Calculated properties

Compound & Space group & Theory & B0 [GPa] \\
\hline
Cs4Mg2Cd2Sb3As & Fmm2, No. 42 & PBEsol & 19 \\
Sc3TiIr4 & P4/mmm, No. 123 & PET-MAD-S 1.6 (machine-learned potential) & 167 \\